Simulation summary

## Ti₃Se₄ (P6₃/m)
GFN1-xTB (tight binding) results
remark: doubtful: it relaxed to a cell whose proportions differ from the given one's by over 8%
N(E) within ~0.4 eV of EF: 2.363 states/eV per atom

## SnCuAg₂ (Pmn2₁)
PET-OMat-S (machine-learned potential) results
formation energy: 0.04 eV atom⁻¹

## MoWSe₂Te₂ (P6̄m2), P_Se center, 25% P doping
GGA-PBE results
calculated gap between the highest occupied and lowest unoccupied levels: 0.000 eV

## NbHf2VO8 (C222)
GGA-PBEsol results
mean atomic volume: 12.9 Å³/atom

## (112̄0)-oriented Hg₂Cd₂SeTe₃ surface (R3m), 4.6 Å thick
PBE+D3(BJ) results
ionisation energy: 5.26 eV

## GaIn₂NSb₂ (I4̄m2)
CHGNet 0.3.0 (machine-learned potential) results
mean atomic volume: 26.1 Å³/atom

## NbAsP, (100) film, about 8 Å thick (on the ordered crystal's own axes)
GGA-PBEsol results
unit-cell edge length a: 3.319 Å
b-axis length: 7.569 Å
average nearest-neighbor distance: 2.423 Å
height difference Δz between the highest and lowest atoms: 6.342 Å

## K₂GeAs₂ (Ibam)
GGA-PBE results
calculated largest eigenvalue gap in the neighborhood of the Fermi level: 0.808 eV
calculated gap between the highest occupied and lowest unoccupied levels: 0.808 eV

## Sn2Si3C2Ge3 (R3m)
PET-MAD-S 1.6 (machine-learned potential) results
formation energy: 0.46 eV atom⁻¹

## (100)-oriented HZO surface (Pmmn), 3.5 Å thick
GGA-PBE results
ionisation energy: 6.12 eV

## Sn₄Si₃GeO₁₆ (Immm)
GGA-PBEsol results
directionally averaged hole effective mass (harmonic mean): 1.319 mₑ
isotropic shear modulus μ (Hill approximation): 121.8 GPa
E_VRH: 311.2 GPa
maximum phonon frequency at Γ (simulation cell): 815.4 1/cm
alloy formation enthalpy from the Cmmm parent compounds SnGeO₄ and SnSiO₄: 2.738 meV per atom

## (101̄0)-oriented 1T-palladium ditelluride surface, 7.0 Å thick
optB88-vdW results
work function: 4.83 eV

## W₂SeTe₃ (C2/m), 2D sheet, 2-layer-thick film
LDA results
E_vac − E_CBM: 4.09 eV

## FeCr₃Co₂O₈ (R3̄m)
rigid-ion Morse (force field) results
remark: not the ground state
mean atomic volume: 10.5 Å³/atom

## AlInS₃ (R3c), neutral Alᵢ center, 30-atom supercell, referenced to the pure elements
GGA-PBE results
formation energy: 1.40 eV

## 4H-gallium selenide, 2D sheet, 3-layer-thick film
PBE+D3(BJ) results
E_vac − E_CBM: 4.04 eV
measured: GaSe (phase not stated): electron affinity 3.35 eV